PET-OMat-S (machine-learned potential) run on Pb5S2Se2Te [R3m] (remark: without LO-TO splitting) finished: highest optical phonon frequency at Γ = 209 cm-1
r²SCAN run on LuAgMo₂O₈ [No. 164], under an applied pressure of 10 GPa finished: directional harmonic mean hole mass ⟨1/mh*⟩⁻¹ = 4.085 mₑ
r²SCAN run on MoSeTe, 2D sheet (remark: doubtful) finished: ionization potential (IP) = 4.95 eV
r²SCAN run on LaRuAuGa2 [P4/nmm] finished: E_f = -0.58 eV per atom
LDA run on RbRuS2 [C2/c] (remark: doubtful: it includes the strain energy of another functional's geometry) finished: E_f = -0.84 eV per atom
mBJ run on Pb₂ZrSnO₆ [No. 6] finished: average electron effective mass = 0.46 mₑ
HSE run on α-Ti [P63/mmc] (remark: doubtful: the average over energy may be far from the value at the Fermi level itself, and can even change the other way) finished: electronic DOS in a window of about ±0.2 eV centered on the Fermi energy = 0.519 states/eV per atom
r²SCAN run on Nb₃VO₈ [No. 47], under uniaxial strain of -2.4% in the [100] direction finished: largest Nb–ligand distance in the first coordination shell = 2.066 Å, average strain perpendicular to the loading direction = 0.784 %
r²SCAN run on C10H12P2O4 [P-1], at 0.5 GPa finished: computed minimum direct band gap = 3.880 eV
SCAN run on Be3HgSe4 [P-43m] finished: directional harmonic mean hole mass ⟨1/mh*⟩⁻¹ = 0.367 mₑ
DD-RSH-CAM+SOC run on lanthanum pyrosilicate [No. 4] finished: computed VBM–CBM gap = 6.62 eV
vdW-DF2 run on Pb2LaTaO6 [C2/m] (remark: doubtful: it includes the strain energy of another functional's geometry) finished: E_f = -2.61 eV per atom
GFN1-xTB (tight binding) run on Ga₆PAs₅ [No. 5] finished: Debye temperature from elastic constants = 287.4 K
HSE run on Co₃NiAl₂ [No. 8], under biaxial strain of -1.6% in the (100) plane finished: net magnetization = 0.98 μB per atom
HSE run on TlHF₂ [No. 166] finished: S-wave velocity of the polycrystalline material = 0.839 km/s, Debye temperature from elastic constants = 104.0 K
PET-OMAD-S (machine-learned potential) run on Pb₆CdS₇ [No. 139], +1% biaxial (001) strain at constant perpendicular cell length finished: strain energy = 2.069 meV atom⁻¹, ⟨σ∥⟩ (tension positive) = 1.290 GPa
optB88-vdW run on post-perovskite MgGeO3 [Cmcm], -0.5% biaxial strain in the (001) plane finished: average electron effective mass = 0.29 mₑ
LAK run on Hf₂Co₂Zn [No. 71] (remark: doubtful: it includes the strain energy of another functional's geometry) finished: E_f = -0.11 eV per atom
r²SCAN run on Ga₂AlN₂P [No. 156], under an applied pressure of 20 GPa finished: volume change = -10.89 %
GGA-PBEsol run on Co₈Ga [No. 139] finished: volume = 10.6 Å³/atom
LDA run on NbSn₂ [No. 70], under an applied pressure of 1 GPa finished: computed VBM–CBM gap = 0.00 eV; vs expt.: NbSn2 (Fddd) at ambient pressure: band gap = 0 eV (a metal, no gap)
GGA-PBEsol run on V2Cr3Ru [R-3m], on the lattice of Ta2Cr3Ru finished: net magnetization = 0.18 μB per atom
GGA-PBEsol run on Mg₃Mn₃Se₂Te₄ [No. 156] finished: net magnetization = 1.23 μB per atom
GGA-PBEsol run on V₃Au [No. 221] finished: electronic DOS in a window of about ±0.2 eV centered on the Fermi energy = 1.661 states/eV per atom, average Fermi velocity = 2.578 10⁵ m/s
r²SCAN run on Pb₅CdSe₃S₃ [No. 123] finished: bulk modulus K = 52 GPa
r²SCAN run on gamma-molybdenum monocarbide, under uniaxial strain of +2% in the [1-100] direction finished: lattice constant c = 2.810 Å, D_calc = 8.569 g/cm3, mean nearest-neighbour distance = 2.195 Å, minimum distance from C to its nearest neighbors = 2.195 Å, largest C–ligand distance in the first coordination shell = 2.211 Å, average strain perpendicular to the loading direction = -0.394 %; vs expt.: unstrained MoC (WC type, P-6m2): density = 8.774 g/cm³ (298 K, theoretical, from lattice constants); unstrained MoC (simple hexagonal, P-6m2): a = 2.9, c = 2.81 Å
r²SCAN run on B7NP3As3 [R3m] finished: D_calc = 4.112 g/cm3, mean nearest-neighbour distance = 1.909 Å, a-axis length = 3.221 Å, lattice constant c = 54.92 Å, average distance from the B site to its first coordination shell = 1.965 Å
TM run on Sc₂PdAuGa₄ [No. 38] finished: electronic DOS in a window of about ±0.2 eV centered on the Fermi energy = 0.259 states/eV per atom
HSE06+D3(BJ) run on ScSb₃Se₄Te₂ [No. 8] finished: computed minimum direct band gap = 0.923 eV
HSE run on yttrium hexaboride [No. 221], under biaxial strain of -2% in the (110) plane finished: computed VBM–CBM gap = 0.00 eV
HSE run on ScBiO₄ [No. 65], under biaxial strain of +1% in the (010) plane finished: a-axis length = 6.787 Å, lattice constant b = 6.958 Å, lattice constant c = 3.304 Å, D_calc = 6.767 g/cm3, mean nearest-neighbour distance = 2.095 Å, minimum distance from O to its nearest neighbors = 2.062 Å
PET-OMAD-S (machine-learned potential) run on Pd4In3 [R-3], +1.5% uniaxial strain along [1-100] finished: volume = 16.8 Å³/atom